amorphous Si₃N₄ surface with 4.3 F/nm² and 4.3 NH/nm², etch step (*N)3SiF + CF4(g) → (*N)2SiF2 + *N(CF3) (CF4 breaking the Si-N back bond), reacting Si: initial d(Si-F) = 1.58 Å, d(Si-N) = 1.73, 1.77, 1.80 Å, 1.73 Å bond broken, 1.16 nm² supercell by r2SCAN+rVV10 (remark: a structure isn't fully relaxed; one patch of a glass that a learned potential made; one site of one small amorphous model; the surface is metastable, as it has a lower form) -> Si-F distance at the transition state (a bond that the reaction forms) 1.71 Å, N-C distance at the transition state (a bond that the reaction forms) 2.69 Å, F-C distance at the transition state (a bond that the reaction breaks) 2.07 Å, Si-N distance at the transition state (a bond that the reaction breaks) 1.95 Å, lower bound on the transition state's imaginary frequency 234 cm-1